Computed values

Within rev-vdW-DF2//r2SCAN+rVV10, the reaction Hf(OiPr)4* + 4 H* (on O) → Hf vacancy holding 4 H + Hf(OiPr)4(g) at a top Hf atom (originally bonded to 6 O) on clean m-HfO2(-111) (1.31 nm^2 surface supercell) (remark: not checked against measurements; crowded by its periodic images; the last uptake includes an O atom's return to its site) is found to have a desorption energy of the etch product of 3.87 eV.
Within RPBE//r2SCAN+rVV10, the reaction Al(CO)* + 3 F* → Al vacancy + AlF3(CO)(g) at a top Al atom (originally bonded to 2 O and 2 F) on F-covered amorphous Al2O3 (7.2 F atoms/nm²) (1.11 nm^2 surface supercell) (remark: not checked against measurements; a state may be metastable; one patch of a glass that a learned potential made; the surface is metastable, as it has a lower form) is found to have a desorption energy of the etch product of 0.85 eV.